Q: What does r2SCAN+rVV10 give for Sr6Sn2ON (space group Fm-3m)?
A: The optical absorption per unit volume of a small spherical particle in water between 400 and 700 nm is 7.5 μm²/μm³ and the optical absorption per unit volume of a small spherical particle in water between 700 and 1350 nm is 8.0 μm²/μm³.

Task: estimate the r²SCAN result for monoclinic In2 Pd3 Pt2 (space group C2/m).
Answer: optical absorption per unit volume of a small spherical particle in water between 400 and 700 nm 21 μm²/μm³ and optical absorption per unit volume of a small spherical particle in water between 700 and 1350 nm 5.1 μm²/μm³

Q: What does r²SCAN give for CeNdN2 (space group R-3m)?
A: The optical absorption per unit volume of a small spherical particle in water between 400 and 700 nm is 14 μm²/μm³ and the optical absorption per unit volume of a small spherical particle in water between 700 and 1350 nm is 12 μm²/μm³.

Q: What does r2SCAN+rVV10 give for monoclinic Ge2 La6 P1 S3 (space group C2/m)?
A: The optical absorption per unit volume of a small spherical particle in water between 400 and 700 nm is 14 μm²/μm³ and the optical absorption per unit volume of a small spherical particle in water between 700 and 1350 nm is 8.4 μm²/μm³.

Task: estimate the r²SCAN result for monoclinic B4 In2 Ir5 (space group Cm).
Answer: optical absorption per unit volume of a small spherical particle in water between 400 and 700 nm 10 μm²/μm³ and optical absorption per unit volume of a small spherical particle in water between 700 and 1350 nm 4.5 μm²/μm³

Task: estimate the r²SCAN result for hexagonal Fe3 Sc1 Si2 (space group P6/mmm).
Answer: optical absorption per unit volume of a small spherical particle in water between 400 and 700 nm 15 μm²/μm³ and optical absorption per unit volume of a small spherical particle in water between 700 and 1350 nm 4.3 μm²/μm³

Q: What does r²SCAN give for cubic Ba4 Cu1 O12 Sb3 (space group Im-3m)?
A: The optical absorption per unit volume of a small spherical particle in water between 400 and 700 nm is 5.4 μm²/μm³ and the optical absorption per unit volume of a small spherical particle in water between 700 and 1350 nm is 5.2 μm²/μm³.

Q: What does r²SCAN give for LaIr3Si2 (space group Imma)?
A: The optical absorption per unit volume of a small spherical particle in water between 400 and 700 nm is 13 μm²/μm³ and the optical absorption per unit volume of a small spherical particle in water between 700 and 1350 nm is 4.8 μm²/μm³.

Q: What does r²SCAN give for monoclinic La3 N6 Ta1 Zr2 (space group C2/m)?
A: The optical absorption per unit volume of a small spherical particle in water between 400 and 700 nm is 33 μm²/μm³ and the optical absorption per unit volume of a small spherical particle in water between 700 and 1350 nm is 6.2 μm²/μm³.

Task: estimate the r²SCAN result for Ca2Cu4AuGe3 (space group P-4m2).
Answer: optical absorption per unit volume of a small spherical particle in water between 400 and 700 nm 27 μm²/μm³ and optical absorption per unit volume of a small spherical particle in water between 700 and 1350 nm 4.7 μm²/μm³

Q: What does r2SCAN+rVV10 give for monoclinic Br3 Hg1 I1 (space group C2/m)?
A: The optical absorption per unit volume of a small spherical particle in water between 400 and 700 nm is 5.8 μm²/μm³ and the optical absorption per unit volume of a small spherical particle in water between 700 and 1350 nm is 13 μm²/μm³.

Q: What does r²SCAN give for La2RuGa6 (space group Fm-3m)?
A: The optical absorption per unit volume of a small spherical particle in water between 400 and 700 nm is 12 μm²/μm³ and the optical absorption per unit volume of a small spherical particle in water between 700 and 1350 nm is 5.8 μm²/μm³.

Task: estimate the r²SCAN result for tetragonal Ag1 Ca2 Ge2 (space group P4/mbm).
Answer: optical absorption per unit volume of a small spherical particle in water between 400 and 700 nm 19 μm²/μm³ and optical absorption per unit volume of a small spherical particle in water between 700 and 1350 nm 5.4 μm²/μm³

Q: What does r²SCAN give for monoclinic In1 Pd4 Pt3 (space group C2/m)?
A: The optical absorption per unit volume of a small spherical particle in water between 400 and 700 nm is 16 μm²/μm³ and the optical absorption per unit volume of a small spherical particle in water between 700 and 1350 nm is 3.4 μm²/μm³.

Q: What does r2SCAN+U give for EuCu3Mn4O12 (space group Im-3)?
A: The optical absorption per unit volume of a small spherical particle in water between 400 and 700 nm is 8.0 μm²/μm³ and the optical absorption per unit volume of a small spherical particle in water between 700 and 1350 nm is 2.9 μm²/μm³.

Q: What does r²SCAN give for trigonal Ni1 Pd2 Sc3 (space group P-3m1)?
A: The optical absorption per unit volume of a small spherical particle in water between 400 and 700 nm is 27 μm²/μm³ and the optical absorption per unit volume of a small spherical particle in water between 700 and 1350 nm is 8.0 μm²/μm³.

Task: estimate the r²SCAN result for Ca2RhCu (space group Amm2).
Answer: optical absorption per unit volume of a small spherical particle in water between 400 and 700 nm 22 μm²/μm³ and optical absorption per unit volume of a small spherical particle in water between 700 and 1350 nm 6.6 μm²/μm³

Q: What does r²SCAN give for orthorhombic Cu3 Zn5 (space group Cmmm)?
A: The optical absorption per unit volume of a small spherical particle in water between 400 and 700 nm is 18 μm²/μm³ and the optical absorption per unit volume of a small spherical particle in water between 700 and 1350 nm is 1.1 μm²/μm³.

Q: What does r²SCAN give for tetragonal Al1 Pd4 Pt4 (space group I4/mmm)?
A: The optical absorption per unit volume of a small spherical particle in water between 400 and 700 nm is 15 μm²/μm³ and the optical absorption per unit volume of a small spherical particle in water between 700 and 1350 nm is 2.6 μm²/μm³.

Task: estimate the r²SCAN result for hexagonal Ru3 Ta1 (space group P6_3/mmc).
Answer: optical absorption per unit volume of a small spherical particle in water between 400 and 700 nm 8.3 μm²/μm³ and optical absorption per unit volume of a small spherical particle in water between 700 and 1350 nm 2.9 μm²/μm³

Task: estimate the r²SCAN result for hexagonal Ag5 Se1 (space group P-62m).
Answer: optical absorption per unit volume of a small spherical particle in water between 400 and 700 nm 17 μm²/μm³ and optical absorption per unit volume of a small spherical particle in water between 700 and 1350 nm 6.3 μm²/μm³

Task: estimate the r²SCAN result for Sc2CuB6 (space group Pbam).
Answer: optical absorption per unit volume of a small spherical particle in water between 400 and 700 nm 17 μm²/μm³ and optical absorption per unit volume of a small spherical particle in water between 700 and 1350 nm 7.1 μm²/μm³

Task: estimate the r²SCAN result for orthorhombic Au2 La1 Y3 (space group Pmc2_1).
Answer: optical absorption per unit volume of a small spherical particle in water between 400 and 700 nm 22 μm²/μm³ and optical absorption per unit volume of a small spherical particle in water between 700 and 1350 nm 5.3 μm²/μm³

Task: estimate the r²SCAN result for monoclinic Ni6 Zn5 Zr1 (space group P2/m).
Answer: optical absorption per unit volume of a small spherical particle in water between 400 and 700 nm 15 μm²/μm³ and optical absorption per unit volume of a small spherical particle in water between 700 and 1350 nm 4.9 μm²/μm³